Calculated properties

Q: What does PET-MAD-S 1.6 (machine-learned potential) give for PtPdSi (F-43m) (remark: without LO-TO splitting)?
A: The highest zone-center phonon frequency is 312 cm⁻¹.

Q: What does PBE+D2 give for κ-Fe3AlC (Pm-3m)?
A: The density of states within about 0.2 eV of the Fermi level is 0.907 states/eV per atom, the spin polarisation near the Fermi level is -61.66 % and the largest spin moment on one atom is 1.022 μB.

Q: What does DFT (r2SCAN) give for ThPd2Si2 (I4/mmm)?
A: The density of states within about 0.2 eV of the Fermi level is 0.421 states/eV per atom.

Task: estimate the DFT-PBEsol result for YLuAlN3 (Imm2) (at 4 GPa).
Answer: volume 11.8 Å³ per atom

Q: What does DFT-PBE give for Sb4N3F3 (C2/m)?
A: The formation energy is -0.58 eV per atom.

Q: What does DFT-PBE give for MgCd3Zn2O6 (P3m1)?
A: The volume is 14.6 Å³ per atom.

Task: estimate the B3LYP result for AlSb (F-43m) (+1.5% uniaxial strain along [001]).
Answer: calculated smallest direct gap 2.844 eV
In experiments on unstrained AlSb (F-43m), the smallest direct gap is 2.3 eV (300 K).

Q: What does MACE-MPA-0 (machine-learned potential) give for HfZrMoN3 (I4mm)?
A: The elastic constant C44 is 77.80 GPa, the Poisson's ratio (Hill average) is 0.334, the longitudinal speed of sound in a polycrystal is 6.648 km/s, the transverse speed of sound in a polycrystal is 3.321 km/s and the elastic Debye temperature is 491.3 K.

Q: What does DFT (r2SCAN) give for LiNi2Sn (Fm-3m) (-1% biaxial strain in the (110) plane)?
A: The density of states within about 0.2 eV of the Fermi level is 0.589 states/eV per atom, the mean Fermi velocity is 5.492 10⁵ m/s, the energy relative to the unstrained cell is 1.825 meV/atom and the mean in-plane stress, positive in tension is -2.248 GPa.

Q: What does DFT-PBE give for FeCo2Ni (P4/mmm) (on the lattice of FePt2Ni)?
A: The net magnetic moment is 1.76 μB per atom.

Task: estimate the PBEsol+D3(BJ) result for Na2InPb (F-43m).
Answer: volume 24.9 Å³ per atom

Task: estimate the DFT (LDA) result for HfZrO4 (Pmmn) (+0.5% uniaxial strain along [100]) (remark: doubtful).
Answer: hole mass (harmonic mean over directions) 1.162 m_e